First-principles data

DFT (PBE) predicts that a (11-20) slab of ilmenite-type potassium metaantimonate (8.2 Å thin film) has an average nearest-neighbour interatomic distance of 2.111 Å, a vertical distance between the film's topmost and bottommost nuclei of 8.150 Å and a minimum interatomic distance of 1.876 Å.

DFT (PBEsol) predicts that a (0001) slab of omega-phase titanium (12.1 Å thin film) has an average nearest-neighbour interatomic distance of 2.630 Å, a vertical distance between the film's topmost and bottommost nuclei of 10.89 Å and a minimum interatomic distance of 2.607 Å.

DFT (PBEsol) predicts that the (100) surface of Fe4Co (C2/m) (10.5 Å film) (remark: doubtful) has an average nearest-neighbour interatomic distance of 2.355 Å, a vertical distance between the film's topmost and bottommost nuclei of 9.526 Å and a minimum interatomic distance of 2.311 Å.

DFT (PBEsol) gives the (100) surface of Sc4AlN5 (C2/m) (18.0 Å film) an average nearest-neighbour interatomic distance of 2.104 Å, a vertical distance between the film's topmost and bottommost nuclei of 16.70 Å and a minimum interatomic distance of 1.876 Å.